Sr4O3 (R-3m), spin-orbit: if heavy; r2SCAN; resistivity at 300 K of a square wire 8 nm wide in r2SCAN, with any correction for spin-orbit coupling: 70.8 μΩ cm
CaCoAl4As2 (R-3m), spin-orbit: if heavy; r2SCAN; resistivity at 300 K of a square wire 8 nm wide in r2SCAN, with any correction for spin-orbit coupling: 39.9 μΩ cm
LiSc5Zr3N9 (Fmm2); r2SCAN; resistivity at 300 K of a square wire 8 nm wide in r2SCAN, with any correction for spin-orbit coupling: 34.8 μΩ cm; Drude lifetime of the electrons at 300 K in r2SCAN, with any correction for spin-orbit coupling: 21.6 fs; phonon-limited resistivity at 77 K by Ziman's formula in r2SCAN, with any correction for spin-orbit coupling: 0.75 μΩ cm; plasma energy in r2SCAN, with any correction for spin-orbit coupling: 3.38 eV; rise of the phonon-limited resistivity with temperature at 300 K: 0.525 % per K; ratio of the highest to the lowest resistivity by direction in r2SCAN, with any correction for spin-orbit coupling: 1.35
C15 Laves phase BaPd2, spin-orbit: if heavy; r2SCAN; resistivity at 300 K of a square wire 8 nm wide in r2SCAN, with any correction for spin-orbit coupling: 99.7 μΩ cm
Cu3BeS4 (I-42m), spin-orbit: if heavy; r2SCAN; resistivity at 300 K of a square wire 8 nm wide in r2SCAN, with any correction for spin-orbit coupling: 48.3 μΩ cm
Ti5Ge2Si (I4/mcm), spin-orbit: if heavy; r2SCAN; resistivity at 300 K of a square wire 8 nm wide in r2SCAN, with any correction for spin-orbit coupling: 38.4 μΩ cm
ScZrTiB6 (P-6m2), spin-orbit: if heavy; r2SCAN; resistivity at 300 K of a square wire 8 nm wide in r2SCAN, with any correction for spin-orbit coupling: 20.6 μΩ cm
ScZrN2 (P4/nmm), spin-orbit: if heavy; r2SCAN; resistivity at 300 K of a square wire 8 nm wide in r2SCAN, with any correction for spin-orbit coupling: 25.7 μΩ cm
Mo2NiP3 (P6_3/mmc), spin-orbit: if heavy; r2SCAN; resistivity at 300 K of a square wire 8 nm wide in r2SCAN, with any correction for spin-orbit coupling: 29.5 μΩ cm
Y3InN (Pm-3m); r2SCAN; resistivity at 300 K of a square wire 8 nm wide in r2SCAN, with any correction for spin-orbit coupling: 53.5 μΩ cm; Drude lifetime of the electrons at 300 K in r2SCAN, with any correction for spin-orbit coupling: 20.0 fs; phonon-limited resistivity at 77 K by Ziman's formula: 3.19 μΩ cm; plasma energy in r2SCAN, with any correction for spin-orbit coupling: 3.14 eV; rise of the phonon-limited resistivity with temperature at 300 K in r2SCAN, with any correction for spin-orbit coupling: 0.388 % per K; ratio of the highest to the lowest resistivity by direction in r2SCAN, with any correction for spin-orbit coupling: 1.00
Cu6ZnAl (Fm-3m), spin-orbit: if heavy; r2SCAN; resistivity at 300 K of a square wire 8 nm wide in r2SCAN, with any correction for spin-orbit coupling: 13.5 μΩ cm
Ru4Si3 (I4/mmm), spin-orbit: if heavy; r2SCAN; resistivity at 300 K of a square wire 8 nm wide in r2SCAN, with any correction for spin-orbit coupling: 26.6 μΩ cm
MgZr3P4 (Pm-3m), spin-orbit: if heavy; r2SCAN; resistivity at 300 K of a square wire 8 nm wide in r2SCAN, with any correction for spin-orbit coupling: 41.6 μΩ cm
LiCaZn3Al4 (P4/mmm), spin-orbit: if heavy; r2SCAN; resistivity at 300 K of a square wire 8 nm wide in r2SCAN, with any correction for spin-orbit coupling: 31.6 μΩ cm
Sc2AlN (P6_3/mmc), spin-orbit: if heavy; r2SCAN; resistivity at 300 K of a square wire 8 nm wide in r2SCAN, with any correction for spin-orbit coupling: 35.7 μΩ cm; product of density and phonon-limited resistivity at 300 K: 119.1 μΩ cm g/cm³
Cr3Tc2C4 (R3m); r2SCAN; resistivity at 300 K of a square wire 8 nm wide in r2SCAN, with any correction for spin-orbit coupling: 22.0 μΩ cm; Drude lifetime of the electrons at 300 K in r2SCAN, with any correction for spin-orbit coupling: 16.0 fs; phonon-limited resistivity at 77 K by Ziman's formula in r2SCAN, with any correction for spin-orbit coupling: 0.87 μΩ cm; plasma energy in r2SCAN, with any correction for spin-orbit coupling: 3.88 eV; rise of the phonon-limited resistivity with temperature at 300 K: 0.496 % per K; ratio of the highest to the lowest resistivity by direction in r2SCAN, with any correction for spin-orbit coupling: 4.80
ScTi2B6 (P6/mmm), spin-orbit: if heavy; r2SCAN; resistivity at 300 K of a square wire 8 nm wide in r2SCAN, with any correction for spin-orbit coupling: 20.4 μΩ cm
YZnSi (P-6m2), spin-orbit: if heavy; r2SCAN; resistivity at 300 K of a square wire 8 nm wide in r2SCAN, with any correction for spin-orbit coupling: 34.2 μΩ cm
Sc5SiS4 (I4/m), spin-orbit: if heavy; r2SCAN; resistivity at 300 K of a square wire 8 nm wide in r2SCAN, with any correction for spin-orbit coupling: 29.8 μΩ cm
PdZn3 (I4/mmm), spin-orbit: if heavy; r2SCAN; resistivity at 300 K of a square wire 8 nm wide in r2SCAN, with any correction for spin-orbit coupling: 19.1 μΩ cm
Mg2Sc3N4 (R-3m), spin-orbit: if heavy; r2SCAN; resistivity at 300 K of a square wire 8 nm wide in r2SCAN, with any correction for spin-orbit coupling: 62.2 μΩ cm
Y4ZrRu2N (C2/c), spin-orbit: if heavy; r2SCAN; resistivity at 300 K of a square wire 8 nm wide in r2SCAN, with any correction for spin-orbit coupling: 98.4 μΩ cm
Pd2AgZn (I4/mmm), spin-orbit: if heavy; r2SCAN (remark: relaxed again into space group Fm-3m); resistivity at 300 K of a square wire 8 nm wide in r2SCAN, with any correction for spin-orbit coupling: 25.9 μΩ cm
Cr3TcB8 (Pm), spin-orbit: if heavy; r2SCAN; resistivity at 300 K of a square wire 8 nm wide in r2SCAN, with any correction for spin-orbit coupling: 17.5 μΩ cm